DFT results

[one-shot HSE06 on r2SCAN+rVV10 orbitals and geometries] a free-standing (010) film of 6 cation layers cut from monoclinic (P21/c) HfO2, with 2 NH3 taken up on each face per 26 Å² cell (remark: not checked against measurements): surface energy (mean of both faces, relative to the crystal and free NH3 at 0 K) = 0.8 J/m², energy relative to the bulk monoclinic (P21/c) phase and free NH3 at 0 K = 221.6 meV per cation, energy change from the bare film (per NH3 taken up, negative if favorable) = -0.513 eV
[LDA on r2SCAN+rVV10 geometries] vacuum-separated ZrO2 (201) slab containing 8 cation planes and constructed from the antipolar orthorhombic structure (space group Pbca), indices based on a 10.1 × 5.3 × 5.1 Å unit cell, bare surfaces (remark: not checked against measurements): surface energy (mean of both faces) = 1.7 J/m², energy relative to the bulk monoclinic (P21/c) phase = 521.5 meV per cation, energy of the crystal that it was cut from relative to the bulk monoclinic (P21/c) phase = 26.4 meV per cation, magnitude of the difference between its faces' vacuum levels = 0.00 eV
[r2SCAN on r2SCAN+rVV10 geometries] free-standing slab model of the anatase (I41/amd) TiO2 (001) surface containing 6 cation layers, 2×2 cell, with 1 × (O replaced by 2 F) on each face per 57 Å² cell (remark: not checked against measurements): surface energy (mean of both faces, relative to the crystal and free HF and H2O at 0 K) = 0.5 J/m², energy change from the bare film (per O replaced by 2 F, taking up HF and giving off H2O, negative if favorable) = -2.281 eV, magnitude of the difference between its faces' vacuum levels = 0.00 eV
[r2SCAN on r2SCAN+rVV10 geometries] free-standing (-101) slab of monoclinic (P21/c) Hf0.5Zr0.5O2 with 8 cation layers, Hf/Zr alternating plane by plane, after adsorption of 1 H2O per side per 35 Å² cell (remark: the same calculation in r2SCAN+rVV10 missed its lab check): surface energy (mean of both faces, relative to the crystal and free H2O at 0 K) = 0.7 J/m², energy change from the bare film (per H2O taken up, negative if favorable) = -1.797 eV
[r2SCAN+rVV10//rev-vdW-DF2] Ni2Si [Pnma, No. 62], (110) facet, outer planes as cut: Ni/Ni/Ni/Ni at depths of 0.0/0.4/0.6/1.0 Å, axes: 5.0 × 3.7 × 7.0 Å (remark: not checked against measurements): surface energy (at mid-range chemical potentials) = 3.0 J/m²
[RPBE//rev-vdW-DF2] Al3Ti [I4/mmm, No. 139], (213) facet, outer planes as cut: Al/Al/Al/Ti at depths of 0.0/0.4/0.7/1.1 Å, axes: 3.8 × 3.8 × 8.6 Å (remark: not checked against measurements): surface energy (at mid-range chemical potentials) = 1.5 J/m²
[r2SCAN+rVV10] free-standing β-Ga2O3 (100) slab (C2/m phase) with 6 cation layers, indexed on a 12.2 × 3.0 × 5.8 Å cell, 2×1 cell, with 1 × (O added as a peroxide) on each face per 35 Å² cell (remark: not checked against measurements): surface energy (mean of both faces, relative to the crystal and free O2 at 0 K) = 1.4 J/m², energy relative to the bulk β (C2/m) phase and free O2 at 0 K = 253.6 meV per cation, energy change from the bare film (per O added as a peroxide, taking up O2, negative if favorable) = 1.082 eV, magnitude of the difference between its faces' vacuum levels = 0.01 eV, change in ionisation energy from the bare film (from the bulk band edge, mean of both faces) = 0.62 eV
[PBEsol on r2SCAN+rVV10 geometries] unsupported (001) nanosheet of 6 cation layers taken from the θ polymorph of Al2O3 (C2/m), hkl for a 11.8 × 2.9 × 5.6 Å cell, 2×1 in-plane cell, +5 H2O per face per 34 Å² (remark: the same calculation in r2SCAN+rVV10 missed its lab check): surface energy (mean of both faces, relative to the crystal and free H2O at 0 K) = -1.2 J/m², energy change from the bare film (per H2O taken up, negative if favorable) = -1.531 eV
[one-shot HSE06 on r2SCAN+rVV10 orbitals and geometries] 6-cation-layer free-standing (0001) slab of hexagonal wurtzite GaN (P63mc), NH2⁻/H⁺ adsorbed on the positive/negative polar surface, 3 of each per 2×2 supercell of area 35 Å² (remark: not checked against measurements): surface energy (mean of both faces, relative to the crystal and free NH3 at 0 K) = 0.5 J/m², energy relative to the bulk wurtzite (P63mc) phase and free NH3 at 0 K = 85.6 meV per cation
[optB88-vdW//rev-vdW-DF2] CoSi [P2_13, No. 198], (301) facet, outer planes as cut: Co/Co/Co/Co at depths of 0.0/0.2/0.3/0.5 Å (remark: not checked against measurements): surface energy (at mid-range chemical potentials) = 2.7 J/m²
[RPBE//rev-vdW-DF2] IrSi [Pnma, No. 62], (101) facet, outer planes as cut: Si/Si/Si/Si at depths of 0.0/0.5/1.5/2.1 Å, axes: 5.6 × 3.3 × 6.3 Å (remark: not checked against measurements; the surface reconstructs far from this termination): surface energy (at mid-range chemical potentials) = 2.7 J/m²
[r2SCAN+rVV10//rev-vdW-DF2] CuAl2 [I4/mcm, No. 140], (211) facet, outer planes as cut: Cu/Al/Al/Al at depths of 0.0/0.2/0.5/0.7 Å, axes: 6.0 × 6.0 × 4.9 Å (remark: not checked against measurements; in this method the crystal is unstable against its neighbouring phases): surface energy = 1.4 J/m²
[RPBE//rev-vdW-DF2] TiSi [Pnma], (110) surface, outer planes as cut: Ti/Ti/Si/Si at depths of 0.0/0.5/0.9/1.2 Å, axes: 6.5 × 3.6 × 5.0 Å (remark: not checked against measurements): surface energy (at mid-range chemical potentials) = 2.1 J/m²